HSE06 with spin–orbit coupling run on InAsS3 [No. 36], n-type conduction finished: Seebeck coefficient at 600 K (doping 1e+18 per cm³) = -542 μV/K, Seebeck coefficient at 600 K (doping 1e+19 per cm³) = -346 μV/K, Seebeck coefficient at 600 K (doping 1e+20 per cm³) = -167 μV/K, Seebeck coefficient at 600 K (doping 1e+21 per cm³) = -65 μV/K
r²SCAN with spin–orbit coupling run on BaSr2Hf2O7 [No. 139], n-type conduction finished: Seebeck coefficient at 600 K (doping 1e+18 per cm³) = -549 μV/K, Seebeck coefficient at 600 K (doping 1e+19 per cm³) = -352 μV/K, Seebeck coefficient at 600 K (doping 1e+20 per cm³) = -162 μV/K, Seebeck coefficient at 600 K (doping 1e+21 per cm³) = -46 μV/K